{"compound": "C8Si5W3", "space_group": "Cm", "system": "aluminum at the silicon position (site 5 of 5), 1 in every 10 substituted", "method": "WC", "electronic density of states near the Fermi level (within about 0.4 eV) [states/eV per atom]": 0.208}
{"compound": "Be17Ta2", "space_group": "R-3m", "system": "neutral B interstitial, 38-atom cell", "method": "TM", "electronic density of states near the Fermi level (within about 0.4 eV) [states/eV per atom]": 0.171}
{"compound": "Mn3Si4V9", "space_group": "Pm-3m", "method": "r2SCAN", "electronic density of states near the Fermi level (within about 0.4 eV) [states/eV per atom]": 1.235, "spin polarization near the Fermi level [%]": 34.63, "maximum atom-resolved spin moment [μ_B]": 1.474}
{"compound": "MnHfAs2", "space_group": "P-3m1", "system": "P substituting for As (next to 6 Hf), 6.25% P", "method": "PBEsol", "electronic density of states near the Fermi level (within about 0.4 eV) [states/eV per atom]": 0.505, "spin polarization near the Fermi level [%]": -8.55, "total magnetization of the cell [μ_B]": 25.48, "maximum atom-resolved spin moment [μ_B]": 3.128}